{"compound": "α-AlF3 (11-20)", "system": "reaction AlI* + F* + HI(g) → AlI2* + HF(g) at a top Al atom (originally bonded to 5 F), 1.39 nm² surface cell", "method": "RPBE//r²SCAN+rVV10", "remark": "not checked against measurements; a state may be metastable", "reaction energy of the ligand's uptake [eV]": 1.25}
{"compound": "fluorine-terminated m-ZrO2(-111) with a F surface density of 18.0 nm⁻²", "system": "reaction Zr(OCH3)3* + F* + CH3OH(g) → Zr(OCH3)4* + HF(g) at a top Zr atom (originally bonded to 6 F; already out on the surface, 6.4 Å from its lattice site), reconstructed surface, 1.33 nm² cell", "method": "RPBE//r²SCAN+rVV10", "remark": "not checked against measurements; includes a rearrangement of the surface; the surface has many rebuilt forms, and lower ones may exist; the surface is metastable, as it has a lower form", "reaction energy of the ligand's uptake [eV]": -0.76}
{"compound": "GaF3(01-12) with a single extra GaF3 formula unit", "system": "reaction Ga(NMe2)* + F* + Ga(NMe2)3(g) → Ga(NMe2)2* + GaF(NMe2)2(g) at the added Ga atom (originally bonded to 6 F), 2.01 nm² surface cell", "method": "rev-vdW-DF2//r²SCAN+rVV10", "remark": "not checked against measurements; a state may be metastable", "reaction energy of the ligand's uptake [eV]": -1.05}
{"compound": "ScF3(100) at its sixfold site", "system": "reaction Sc* + NH3(g) → Sc(NH3)* at a top Sc atom (originally bonded to 6 F), 1.62 nm² cell", "method": "RPBE//r²SCAN+rVV10", "remark": "not checked against measurements; a state may be metastable", "reaction energy of the ligand's uptake [eV]": -0.77}
{"compound": "rutile-structured SnO2(110) after surface fluorination to 9.3 F/nm²", "system": "reaction Sn(SCH3)2* + F* + CH3SH(g) → Sn(SCH3)3* + HF(g) at a top Sn atom (originally bonded to 5 O and 1 F), 1.29 nm² surface cell", "method": "HSE06-D3(BJ)//r²SCAN+rVV10", "remark": "not checked against measurements; a state may be metastable; sensitive to the slab's thickness", "reaction energy of the ligand's uptake [eV]": -0.58}
{"compound": "β-PbF2 (111) surface", "system": "reaction Pb(CH3)* + F* + CH4(g) → Pb(CH3)2* + HF(g) at a top Pb atom (originally bonded to 7 F), 1.35 nm² surface cell", "method": "ωB97M-V//r²SCAN+rVV10", "remark": "not checked against measurements; may include a rearrangement of the surface", "reaction energy of the ligand's uptake [eV]": 2.60}
{"compound": "a-ZrF4", "system": "reaction Zr* + NH3(g) → Zr(NH3)* at a top Zr atom (originally bonded to 6 F), 1.39 nm² surface cell", "method": "r²SCAN+rVV10", "remark": "not checked against measurements; one site of one small amorphous model", "reaction energy of the ligand's uptake [eV]": -1.50}
{"compound": "amorphous HfF4", "system": "reaction Hf(OCH3)2* + F* + CH3OH(g) → Hf(OCH3)3* + HF(g) at a top Hf atom (originally bonded to 6 F), 1.39 nm² cell", "method": "r²SCAN+rVV10", "remark": "not checked against measurements; one site of one small amorphous model", "reaction energy of the ligand's uptake [eV]": 0.31}